Simulation summary

Compound & Space group & Theory & ρ [g cm⁻³] & Formation energy with respect to competing phases [meV atom⁻¹] & Cohesive energy [eV/atom] \\
\hline
Zn16RhSi15O48 & P1 & r2SCAN & 4.40 & 66 & 5.29 \\